r2SCAN run on Cu in #225, cleavage along a (111) plane doped with As at Cu sites, 4.52 As per nm² or 1 per 4 primitive cells of the plane, neutral cell, cut between atomic planes 2.06 Å apart (remark: not checked against measurements) finished: change in rigid work of separation per As atom relative to the pure crystal = -1.21 eV, σ_max of the rigid traction–separation curve = 16.5 GPa, peak traction change Δσ_max/σ_max,0 relative to the pure crystal = -26.0 %